Calculated properties

DFT (PBE) gives WAg3 in Fm-3m (remark: doubtful: it includes the strain energy of another functional's geometry) an alloy formation energy referenced to the Im-3m phases of tungsten and silver of 831.9 meV per atom.